Calculated properties

| Formula | Case | Functional | Remark | ΔE_TS (vs. separated reactants) [eV] | Transition-state energy relative to the adsorbed state [eV] | Reaction energy from the separated reactants to the adsorbed products [eV] |
|---|---|---|---|---|---|---|
| amorphous HfO₂ with 6.7×10¹⁴ OH/cm² | reaction Hf(NMe2)4 → HfC8H24N4(H)* (in which the surface's O-H bond parts, with what it took from the surface in brackets; Hf(NMe2)4 = tetrakis(dimethylamido)hafnium) at a full inhibitor layer of butyl(dimethylamino)dimethylsilane (bound by SiMe2(nBu)(NMe2) + H* → SiC6H15* + C2H7N; 2.5 per nm²), less one molecule per cell,, supercell area of 1.19 nm² | HSE06-D3(BJ)//r²SCAN+rVV10 | not checked against measurements; one patch of a glass that a learned potential made | -0.50 | 0.15 | -1.57 |